[r²SCAN+SOC] Hf2 N4 W1 Zr1 (space group #156): E_f = -1.36 eV per atom
[WC] Y2BiSbTe6 (space group Pm) (remark: doubtful: it includes the strain energy of another functional's geometry): E_f = -0.73 eV per atom
[HSE06] Co1 Rh2 Ta1 (space group #123): calculated bandgap = 0.00 eV
[r²SCAN] Ir1 Nb2 Ta1 (space group #131): volume per atom = 17.0 Å³/atom